Computed values

1. monoclinic Fr2Cr3Se6 in No. 12: r²SCAN+rVV10 average net Bader charge per Fr atom 0.79 e, average net Bader charge per Cr atom 1.26 e, average net Bader charge per Se atom -0.89 e
2. AgAl in P-6m2: r²SCAN average net Bader charge per Ag atom -0.67 e, average net Bader charge per Al atom 0.67 e